Simulation summary

[DFT (PBEsol)] interstitial Cu at the Σ19 (331)[1-10] symmetric tilt grain boundary in diamond-cubic Si, q = 0, 1 solute atom per 0.97 nm² (remark: not checked against measurements): E_seg at the most stable segregation site, relative to an interstitial site in bulk Si (negative if bound) = -0.23 eV